Calculated properties

trigonal Ti₃CN₂ (P3̄m1) / GGA-PBE / density of states within about 0.2 eV of the Fermi level: 0.391 states/eV per atom / shear modulus (Hill average): 192.1 GPa / Young's modulus (Hill average): 464.6 GPa / elastic constant C11: 519.0 GPa / elastic constant C12: 134.4 GPa / elastic constant C13: 147.3 GPa
Nb2Cr2CN (P21/m), (010) surface, 9.1 Å film / r2SCAN meta-GGA / density of states within about 0.2 eV of the Fermi level: 0.628 states/eV per atom
B2 IrY (1 1 0) (Pm3̄m), film thickness 19.1 Å / r2SCAN meta-GGA (remark: doubtful) / density of states within about 0.2 eV of the Fermi level: 0.548 states/eV per atom
alpha-aluminium (1 1 1), film thickness 6.9 Å / WC (remark: doubtful) / density of states within about 0.2 eV of the Fermi level: 0.349 states/eV per atom
scandium monoselenide, (110) thin film, thickness ~12 Å, P replacing the outermost Se atoms / GGA-PBEsol / density of states within about 0.2 eV of the Fermi level: 0.606 states/eV per atom
TiGeSb (P4/nmm), (100) surface, 5.5 Å film / DFT-LDA / density of states within about 0.2 eV of the Fermi level: 0.897 states/eV per atom
Hg₂K, (110) thin film, thickness ~9 Å, Ag replacing the outermost Hg atoms / r2SCAN meta-GGA (remark: doubtful) / density of states within about 0.2 eV of the Fermi level: 0.426 states/eV per atom
hexagonal CuCo (101̄0) (P6₃/mmc), film thickness 8.5 Å / RPBE / density of states within about 0.2 eV of the Fermi level: 0.912 states/eV per atom / spin polarisation near the Fermi level: -64.93 % / largest spin moment on one atom: 1.681 μB
HfZr, (11-20) film, about 8 Å thick, with Ga for the outermost Hf / DFT-LDA / density of states within about 0.2 eV of the Fermi level: 1.368 states/eV per atom
rhombohedral ZrHfCN (112̄0) (R3m), film thickness 9.7 Å / GGA-PBE (remark: doubtful) / density of states within about 0.2 eV of the Fermi level: 0.356 states/eV per atom
orthorhombic Ti₂ZrN₃ (0 0 1) (Immm), film thickness 18.6 Å / GGA-PBE / density of states within about 0.2 eV of the Fermi level: 0.441 states/eV per atom
Pt2Si3 (P63/mmc) / optB88-vdW / density of states within about 0.2 eV of the Fermi level: 0.312 states/eV per atom